## isolated neutral Br–Ta atom pair, lowest-lying state found, measured from the free-atom dissociation limit
scalar-relativistic CCSD(T) results
remark: not checked against measurements
V(r = 0.6 Å): 1581.1 eV
V(r = 0.7 Å): 878.2 eV
V(r = 0.8 Å): 521.4 eV
V(r = 0.9 Å): 322.9 eV
V(r = 1 Å): 204.5 eV

## amorphous Al2O3 surface with an OH density of 7.2 nm⁻², reaction O-H* + Mo(NtBu)2(NMe2)2 → O-Mo(NtBu)2(NMe2)* + HNMe2 (Mo(NtBu)2(NMe2)2 = bis(tert-butylimido)bis(dimethylamido)molybdenum) at a full inhibitor layer of (dimethylamino)trimethylsilane (bound by SiMe3(NMe2) + H* → SiC3H9* + C2H7N; 2.7 per nm²), less one molecule per cell,, cell footprint 1.11 nm²
rev-vdW-DF2//r2SCAN+rVV10 results
remark: not checked against measurements; from a constrained structure, not a true saddle; one patch of a glass that a learned potential made; the slab has a lower form; the true top may be higher
apparent activation energy relative to the separated reactants: 0.04 eV
transition-state energy difference between the inhibited and uninhibited surfaces (inhibited − uninhibited, each at its best site): 0.93 eV

## SrCu2Ga (space group R-3m)
HSE06 results
remark: not checked against measurements
Sharvin conductance per unit area through the (0001) plane: 0.253 ×10¹⁵ S/m²
Sharvin conductance per unit area through the (10-10) plane: 0.754 ×10¹⁵ S/m²
Sharvin conductance per unit area through the (11-20) plane: 0.739 ×10¹⁵ S/m²
Sharvin conductance per unit area through the (10-11) plane: 0.733 ×10¹⁵ S/m²
mean ballistic G/A, averaged over all planes: 0.624 ×10¹⁵ S/m²

## SiClI3 adsorbed on Si-terminated ZrSi2(021) (axes c < a < b)
rev-vdW-DF2 results
remark: some starts fell apart, so it may be short-lived
ZPE change on adsorption: -0.01 eV
q_Bader(ads): -0.35 e
work function shift on adsorption at 1 adsorbate per 0.92 nm²: -0.30 eV
upper end of the adsorbate's harmonic vibrational spectrum: 503 cm⁻¹

## gas-phase reaction BiMe2(iBu) → BiMe2 + iBu
ωB97M(2)//PBE0-D3(BJ) results
remark: not checked against measurements
bond dissociation enthalpy (BDE) at 298 K: 211.9 kJ/mol

## amorphous SiO2 surface with an OH density of 4.1 nm⁻², reaction O-H* + Hf(NMe2)4 → O-Hf(NMe2)3* + HNMe2 (Hf(NMe2)4 = tetrakis(dimethylamido)hafnium) at a full inhibitor layer of 1,2,4-triazole (bound by triazole + OH* → C2H2N3* + H2O; 3.4 per nm²), cell footprint 1.45 nm²
r2SCAN+rVV10 results
remark: an unconfirmed saddle; one patch of a glass that a learned potential made; the slab has a lower form
Bader charge of the reacting O atom at the transition state: -1.48 e
Bader charge of the reacting H atom at the transition state: 0.64 e
Bader charge of the reacting Hf atom at the transition state: 2.49 e
Bader charge of the reacting N atom at the transition state: -1.25 e

## an O vacancy near the interface of monoclinic HfO2(001) on amorphous SiO2, 4.8 Å into the amorphous SiO2 from interface 1, at a site bonded to 2 Si
HSE06 results
remark: one site in one model; a metastable level; this method missed its lab check
trap level Et(+2/+1) above EV of monoclinic HfO2: 1.82 eV
thermodynamic transition level (+2/+1) below the monoclinic HfO2 CBM: 3.86 eV
(+2/+1) charge transition level above the a-SiO2 VBM: 2.38 eV
thermodynamic transition level (+2/+1), energy below the conduction band minimum of amorphous SiO2: 5.10 eV
trap level Et(+1/0) above EV of monoclinic HfO2: 1.15 eV
thermodynamic transition level (+1/0) below the monoclinic HfO2 CBM: 4.53 eV

## non-crystalline In–Ga–Zn oxide with [In]:[Ga]:[Zn] = 1:1:4, Ga atom (bonded to 4 O at 1.83 to 1.88 Å), quenched structure 1, no defects
r2SCAN with semicore states results
remark: such values missed their lab check; a learned potential made the glass
⁷¹Ga QCC (C_Q): 14.8 MHz

## clean (100) surface of TiN, RuO4 adsorbed on a full inhibitor layer of acetylacetone (enol) (bound by Hacac → C5H7O2* + ½ H2; 3.4 per nm²), cell footprint 1.78 nm²
r2SCAN+rVV10 results
remark: not checked against measurements; it binds more strongly between the inhibitors; its electronic state is in doubt; the adsorbed precursor is ionized, so this holds only at about one per cell
molecular adsorption energy (negative if bound): -1.64 eV

## gas-phase reaction of Ti(N(CH3)2)4 with Si2H6 to form Ti(N(CH3)2)3(SiH3) and SiH3N(CH3)2
PW6B95-D3(BJ)//ωB97X-D3(BJ) results
remark: not checked against measurements; part of the path wasn't followed, so the barrier may be higher
ΔH‡ (298 K, singlet path, vs. separated reactants): 56.6 kJ/mol

## MgO (space group Fm-3m), Li_Mg–V_O complex, most favourable atomic arrangement for each defect charge
r²SCAN results
remark: not checked against measurements
ε(+/0) − Ev: 2.45 eV
rate of change with pressure of ET − EV for the (+1/0) level: -12 meV/GPa
pressure coefficient of EC − ε(+1/0): 74 meV/GPa

## bare Cu(111) surface, reaction [C6H6N]* + RuCp2 → C5H5* + [C6H6N]Ru(C5H5) (RuCp2 = bis(cyclopentadienyl)ruthenium) at a full inhibitor layer of aniline (bound by aniline → C6H6N* + ½ H2; 5.4 per nm²), at a gas pressure of 10 Pa, in a 1.48 nm² simulation cell
transition-state theory on r2SCAN+rVV10 results
remark: not checked against measurements; a higher saddle may lie on the way; a surface atom is drawn up, over an unknown barrier; an inhibitor lifts off the surface, over an unknown barrier; from a constrained structure, not a true saddle; includes a rearrangement of the surface; the products lie above the transition state; the top may be a constrained point on the way into the layer; with estimated vibrations
log10 of the net rate per site in s⁻¹ at 150 °C, ignoring competing reactions: -40.0
log10 of the net rate per site in s⁻¹ at 250 °C, ignoring competing reactions: -32.0
log10 of the net rate per site in s⁻¹ at 350 °C, ignoring competing reactions: -26.7